| Compound | Symmetry | Case | Theory | Remark | Result |
|---|---|---|---|---|---|
| CuInO2 | P3m1 | - | DFT (PBEsol) | - | density of states within about 0.2 eV of the Fermi level 0.428 states/eV per atom; mean Fermi velocity 1.965 10⁵ m/s |
| Hf5Te4 | I4/m | - | DFT (r2SCAN) | - | density of states within about 0.2 eV of the Fermi level 0.522 states/eV per atom |
| Nb3Zr2N5 | R-3m | - | DFT (PBE) | - | density of states within about 0.2 eV of the Fermi level 0.443 states/eV per atom |
| Ag3AuCu2Sn2 | Pm | biaxially strained by +3% in the (010) plane | PW91 | - | density of states within about 0.2 eV of the Fermi level 0.275 states/eV per atom; mean in-plane stress, positive in tension 2.413 GPa |
| B2 AgGd | - | - | DFT (PBEsol) | doubtful | density of states within about 0.2 eV of the Fermi level 0.964 states/eV per atom; spin polarisation near the Fermi level -2.38 % |
| WMoSi2C4 | P3m1 | +1% biaxial strain in the (0001) plane, other dimensions held | DFT-LDA | - | density of states within about 0.2 eV of the Fermi level 0.380 states/eV per atom |
| MoW2 | I4/mmm | - | DFT (PBEsol) | - | density of states within about 0.2 eV of the Fermi level 0.519 states/eV per atom; mean Fermi velocity 7.257 10⁵ m/s; Drude plasma energy (mean over directions) 7.866 eV; Drude plasma energy (in the basal plane) 7.882 eV; Drude plasma energy (along c) 7.834 eV; resistivity times mean free path, ρλ (mean over directions) 7.339 10⁻¹⁶ Ω m² |
| CaPd2Si2 | I4/mmm | - | DFT (PBE) | - | density of states within about 0.2 eV of the Fermi level 0.527 states/eV per atom; Drude plasma energy (mean over directions) 5.169 eV; Drude plasma energy (in the basal plane) 5.054 eV; Drude plasma energy (along c) 5.392 eV; resistivity times mean free path, ρλ (mean over directions) 11.01 10⁻¹⁶ Ω m²; resistivity times mean free path, ρλ (in the basal plane) 10.69 10⁻¹⁶ Ω m² |
| CuInSn2O6 | Pmm2 | - | DFT (PBEsol) | - | density of states within about 0.2 eV of the Fermi level 0.209 states/eV per atom; spin polarisation near the Fermi level -74.07 %; largest spin moment on one atom 0.169 μB |
| ZrTaSiGe | Pmmm | at 12 gigapascals | revTPSS | - | density of states within about 0.2 eV of the Fermi level 0.424 states/eV per atom |
| WSi2 | P6/mmm | - | PBEsol+SOC | - | density of states within about 0.2 eV of the Fermi level 0.419 states/eV per atom; mean Fermi velocity 7.574 10⁵ m/s |
| WTe2 | - | 2D sheet, biaxial strain ε∥ = -0.8% | WC | - | density of states within about 0.2 eV of the Fermi level 0.176 states/eV per atom |
| β′-AuZn | - | - | DFT (PBE) | - | density of states within about 0.2 eV of the Fermi level 0.245 states/eV per atom; mean Fermi velocity 14.52 10⁵ m/s |
| W6CoPt | P4/mmm | - | DFT (PBE) | - | density of states within about 0.2 eV of the Fermi level 0.921 states/eV per atom; spin polarisation near the Fermi level -3.42 %; largest spin moment on one atom 0.279 μB |
| CePdAs | P6_3/mmc | - | DFT (PBEsol) | doubtful | density of states within about 0.2 eV of the Fermi level 2.143 states/eV per atom |
| Nb | Im-3m | - | DFT (PBEsol) | - | density of states within about 0.2 eV of the Fermi level 1.503 states/eV per atom; mean Fermi velocity 5.656 10⁵ m/s |
| Y2Ni3PCl | R3m | ε_[0001] = +1%, uniaxial | DFT-LDA | - | density of states within about 0.2 eV of the Fermi level 0.509 states/eV per atom |
| Sc2PCl | Fmmm | at 3 GPa | rSCAN | - | density of states within about 0.2 eV of the Fermi level 0.639 states/eV per atom |
| Ge5Sn | R32 | - | DFT (PBEsol) | - | density of states within about 0.2 eV of the Fermi level 0.471 states/eV per atom |
| cubic TiH2 | - | at 6 gigapascals | DFT (PBE) | - | density of states within about 0.2 eV of the Fermi level 0.561 states/eV per atom; mean Fermi velocity 1.947 10⁵ m/s |
| YSc2N3 | I4/mmm | -2.25% biaxial strain in the (110) plane | BLYP | - | density of states within about 0.2 eV of the Fermi level 0.017 states/eV per atom |
| Ti4InAlP2 | P-6m2 | - | DFT (PBE) | - | density of states within about 0.2 eV of the Fermi level 0.452 states/eV per atom |
| Au2AlSn | P-6m2 | ε = -2.25% along [0001], all other strain components zero | SCAN | - | density of states within about 0.2 eV of the Fermi level 0.266 states/eV per atom; mean Fermi velocity 11.52 10⁵ m/s; energy relative to the unstrained cell 7.133 meV/atom; uniaxial stress, positive in tension -4.885 GPa |
| ordered Hf0.5Zr0.5N | P4/mmm | - | DFT (PBEsol) | - | density of states within about 0.2 eV of the Fermi level 0.308 states/eV per atom; mean Fermi velocity 10.13 10⁵ m/s |